CaLa2Pd, film with its surfaces parallel to the (100) planes, with a thickness of about 11 Å, orientation given in the ordered crystal's own axes; PBEsol; density of states N(E) averaged over approximately E_F ± 0.2 eV 1.258 states/eV per atom
CaGa2LaPd4 (11-20) surface [P-6m2], thickness t = 10.9 Å; HSE06 (remark: doubtful); density of states N(E) averaged over approximately E_F ± 0.2 eV 0.456 states/eV per atom
In3Zr, film with its surfaces parallel to the (100) planes, t ≈ 11 Å, outermost In atoms replaced with Mg; HSE06; density of states N(E) averaged over approximately E_F ± 0.2 eV 0.615 states/eV per atom
MgHf2Ir3 [P4/mmm]; HSE06 (remark: doubtful); density of states N(E) averaged over approximately E_F ± 0.2 eV 0.288 states/eV per atom
Bi2OSc4 (100) surface [I4/mmm], thickness t = 10.7 Å; HSE06; density of states N(E) averaged over approximately E_F ± 0.2 eV 0.612 states/eV per atom
B19 PtV (001) surface, thickness t = 9.5 Å; HSE06; density of states N(E) averaged over approximately E_F ± 0.2 eV 0.795 states/eV per atom
MnN [I4/m], (110) surface, 5.3 Å film; HSE06; density of states N(E) averaged over approximately E_F ± 0.2 eV 0.294 states/eV per atom
InPSr (100) surface [Pnma], thickness t = 7.4 Å; LDA; density of states N(E) averaged over approximately E_F ± 0.2 eV 0.400 states/eV per atom
Ru3W [I4/mmm]; AM05; density of states N(E) averaged over approximately E_F ± 0.2 eV 0.865 states/eV per atom; average band velocity magnitude at E_F 4.850 10⁵ m/s
As4TiZr3 (11-20) surface [P3m1], thickness t = 7.5 Å; PBEsol; density of states N(E) averaged over approximately E_F ± 0.2 eV 0.681 states/eV per atom
AgTi4Zn (110) surface [P4/mmm], thickness t = 4.2 Å; r2SCAN; density of states N(E) averaged over approximately E_F ± 0.2 eV 1.361 states/eV per atom
Al6Cu3Mn (11-20) surface [P3m1], thickness t = 8.2 Å; PBEsol; density of states N(E) averaged over approximately E_F ± 0.2 eV 0.463 states/eV per atom; largest local spin magnetic moment μ_spin 3.009 Bohr magnetons